According to r2SCAN+rVV10, a free-standing (112) film of 8 cation layers cut from tetragonal (P42/nmc) ZrO2 (indexed on a 3.6 × 3.6 × 5.2 Å cell, with 2 × (O replaced by 2 F) on each face per 37 Å² cell) (remark: not checked against measurements) has a surface energy γ (mean of both faces, relative to the crystal and free HF and H2O at 0 K) of -0.46 J m⁻², an excess energy over the bulk monoclinic (P21/c) polymorph and free HF and H2O molecules at 0 K of -70.5 meV per cation, a ΔE_bulk of the parent phase relative to the m-phase (P21/c) of 60.9 meV per cation, a total-energy change per oxygen atom of the bare film replaced by 2 F, with uptake of HF and release of H2O (exothermic if negative) of -2.766 eV, an absolute electrostatic potential energy difference between the vacuum regions on either side of the slab of 0.00 eV and a change in ionization potential relative to the bare film (from the bulk VBM, averaged over both surfaces) of 3.19 eV.
According to PBEsol on r2SCAN+rVV10 geometries, a free-standing (110) slab of tetragonal (P42/nmc) HfO2 with 4 cation layers (indexed on a 3.6 × 3.6 × 5.2 Å cell, with 2 H2O taken up on each face per 26 Å² cell) (remark: the same calculation in r2SCAN+rVV10 missed its lab check) has a surface energy γ (mean of both faces, relative to the crystal and free H2O at 0 K) of -0.33 J m⁻².